First-principles data

crystal & space group & system & theory & remark & result \\
\hline
Ta2Mo2O11 & R-3m & at 2 GPa & HSE03 & - & theoretical smallest direct gap 3.802 eV \\
PbTi2SiO8 & P3m1 & at 3 GPa & r2SCAN meta-GGA & doubtful & hole mass (harmonic mean over directions) 1.381 m_e \\